{"formula": "vacuum-separated ZrO2 (110) slab containing 8 cation layers and constructed from the monoclinic structure (space group P21/c)", "case": "with 1 H2O taken up on each face per 39 Å² cell", "xc": "r2SCAN on r2SCAN+rVV10 geometries", "remark": "not checked against measurements", "E_rel w.r.t. monoclinic P21/c bulk and H2O(g) at 0 K [meV per cation]": 224.3}